Computed values

Crystal & Space group & Functional & Bulk modulus B [GPa] \\
\hline
cubic TiAuAl & F-43m, No. 216 & MACE-MPA-0 (machine-learned potential) & 108 \\
orthorhombic Ir$_2$RhAg & Pmm2, No. 25 & PET-OMat-S (machine-learned potential) & 211 \\
trigonal RuAu & P-3m1, No. 164 & HSE06 hybrid DFT & 203 \\
orthorhombic AgZn$_2$AlS$_2$O$_2$ & Fmm2, No. 42 & SevenNet-l3i5+D3(BJ) (machine-learned potential) & 81 \\
RuIrCu & P4/nmm & GGA-PBEsol & 272 \\
orthorhombic In$_5$PAsSb$_3$ & Imm2, No. 44 & PET-OMAD-S (machine-learned potential) & 48 \\
trigonal HfTaSi$_2$C$_4$ & P3m1, No. 156 & GGA-PBEsol & 192 \\
orthorhombic TaV$_2$C & Cmcm, No. 63 & GGA-PBEsol & 275 \\
MoPd & Pmma & PET-OMAD-S (machine-learned potential) & 249 \\
CaLaAl2Si2 & P-3m1 & PET-OMAD-S (machine-learned potential) & 62 \\
Pb2SSe & C2/m & GGA-PBEsol & 56 \\
cubic ZrAuAl & F-43m, No. 216 & DFT-LDA & 137 \\